compound & space group & theory & result & experimental value \\
\hline
triclinic Cr$_2$O$_7$Rb$_2$ & P$\bar{1}$, triclinic & r2SCAN shifted to the HSE06 gap & refractive index at 589 nm (at 35° from c) 1.88; refractive index at 589 nm (at 38° from b) 1.93; refractive index at 589 nm (at 53° from a) 1.96 & - \\
AsCsSe$_2$ & Pbca, orthorhombic & r2SCAN+rVV10 shifted to the HSE06 gap & refractive index at 589 nm (along a) 2.78; refractive index at 589 nm (along b) 2.62; refractive index at 589 nm (along c) 2.82 & - \\
Al$_2$S$_2$Te & I4$_1$md, tetragonal & r2SCAN+rVV10 shifted to the HSE06 gap & refractive index at 589 nm (across c) 2.47; refractive index at 589 nm (along c) 2.48 & - \\
Fr2H2Se & C2/c & r2SCAN+rVV10 shifted to the HSE06 gap & refractive index at 589 nm (at 22° from c) 2.07; refractive index at 589 nm (along b) 2.11; refractive index at 589 nm (at 43° from a) 2.11 & - \\
C$_{12}$H$_6$N$_4$ & P$\bar{1}$, triclinic & r2SCAN+rVV10 shifted to the HSE06 gap & refractive index at 589 nm (at 27° from a) 1.53; refractive index at 589 nm (at 27° from b) 1.90; refractive index at 589 nm (at 19° from c) 2.64 & - \\
Br$_2$F$_4$TcTl$_2$ & C2/m, monoclinic & r2SCAN+rVV10 shifted to the HSE06 gap & refractive index at 589 nm (at 26° from c) 2.00; refractive index at 589 nm (along b) 2.08; refractive index at 589 nm (at 23° from a) 2.35 & - \\
AgF$_8$LiZn$_2$ & Cmmm, orthorhombic & r2SCAN shifted to the HSE06 gap & refractive index at 589 nm (along a) 2.15; refractive index at 589 nm (along b) 1.48; refractive index at 589 nm (along c) 2.00 & - \\
Li3OsH7 & Cm & r2SCAN shifted to the HSE06 gap & refractive index at 589 nm (at 7° from a) 2.03; refractive index at 589 nm (along b) 2.05; refractive index at 589 nm (nearly perpendicular to the ab plane) 2.09 & - \\
ordered ZrI$_{1.5}$Cl$_{1.5}$ & Amm2, orthorhombic & r2SCAN+rVV10 shifted to the HSE06 gap & refractive index at 589 nm (along a) 0.59; refractive index at 589 nm (along b) 2.22; refractive index at 589 nm (along c) 2.16 & - \\
C$_5$H$_5$ON$_3$ & P$\bar{1}$, triclinic & r2SCAN+rVV10 shifted to the HSE06 gap & refractive index at 589 nm (at 51° from c) 1.49; refractive index at 589 nm (at 19° from b) 1.91; refractive index at 589 nm (at 41° from c) 1.98 & - \\
C$_{15}$H$_9$BF$_2$O$_3$ & P$\bar{1}$, triclinic & r2SCAN+rVV10 shifted to the HSE06 gap & refractive index at 589 nm (at 19° from a) 1.53; refractive index at 589 nm (at 31° from b) 2.10; refractive index at 589 nm (at 49° from c) 2.59 & - \\
Cu$_3$F$_8$Zn & P1, triclinic & r2SCAN shifted to the HSE06 gap & refractive index at 589 nm (at 30° from b) 1.50; refractive index at 589 nm (at 28° from a) 1.60; refractive index at 589 nm (at 10° from c) 1.62 & - \\
AsCs$_3$Nb$_2$Se$_{11}$ & Cc, monoclinic & r2SCAN+rVV10 shifted to the HSE06 gap & refractive index at 589 nm (along b) 2.85; refractive index at 589 nm (at 39° from c) 3.00; refractive index at 589 nm (at 30° from a) 3.49 & - \\
Li2Y2PaS6 & C2/m & r2SCAN shifted to the HSE06 gap & refractive index at 589 nm (nearly perpendicular to the ab plane) 2.20; refractive index at 589 nm (at 4° from a) 2.59; refractive index at 589 nm (along b) 2.59 & - \\
Ca$_2$Na$_3$NpS$_6$ & C2/m, monoclinic & r2SCAN shifted to the HSE06 gap & refractive index at 589 nm (perpendicular to the ab plane) 2.39; refractive index at 589 nm (along b) 2.51; refractive index at 589 nm (along a) 2.56 & - \\
CoTiI6 & C2/m & r2SCAN+U+rVV10 shifted to the HSE06 gap & refractive index at 589 nm (along b) 3.21; refractive index at 589 nm (at 6° from a) 3.25; refractive index at 589 nm (nearly perpendicular to the ab plane) 4.32 & - \\
As$_4$BeMgSi$_2$ & I$\bar{4}$, tetragonal & r2SCAN shifted to the HSE06 gap & refractive index at 589 nm (across c) 3.41; refractive index at 589 nm (along c) 3.50 & - \\
C$_7$H$_{14}$O$_6$P$_2$ & C2/c, monoclinic & r2SCAN+rVV10 shifted to the HSE06 gap & refractive index at 589 nm (at 41° from c) 1.56; refractive index at 589 nm (along b) 1.57; refractive index at 589 nm (at 36° from a) 1.59 & - \\
Y-211 (BaCuO$_5$Y$_2$) & - & r2SCAN shifted to the HSE06 gap & refractive index at 589 nm (along a) 2.07; refractive index at 589 nm (along b) 2.06; refractive index at 589 nm (along c) 1.98 & - \\
BeF$_4$Pb & Pnma, orthorhombic & r2SCAN+rVV10 shifted to the HSE06 gap & refractive index at 589 nm (along a) 1.63; refractive index at 589 nm (along b) 1.65; refractive index at 589 nm (along c) 1.63 & BeF4Pb (phase not stated): refractive index = 1.62 (at 589 nm, greatest principal value), refractive index = 1.612 (at 589 nm, least principal value) \\
C$_8$H$_8$N$_2$O$_4$S$_2$ & P$\bar{1}$, triclinic & r2SCAN+rVV10 shifted to the HSE06 gap & refractive index at 589 nm (at 26° from a) 1.63; refractive index at 589 nm (at 36° from b) 1.80; refractive index at 589 nm (at 33° from c) 1.86 & - \\
Au$_2$F$_8$Pd & C2/m, monoclinic & r2SCAN+rVV10 shifted to the HSE06 gap & refractive index at 589 nm (at 28° from a) 1.32; refractive index at 589 nm (along b) 2.36; refractive index at 589 nm (at 40° from c) 2.57 & - \\
I$_3$RbTl$_2$ & I4/mmm, tetragonal & r2SCAN+rVV10 shifted to the HSE06 gap & refractive index at 589 nm (across c) 2.28; refractive index at 589 nm (along c) 2.25 & - \\
O$_6$PdPoRb$_2$ & P$\bar{3}$m1, trigonal & r2SCAN shifted to the HSE06 gap & refractive index at 589 nm (across c) 1.97; refractive index at 589 nm (along c) 2.50 & - \\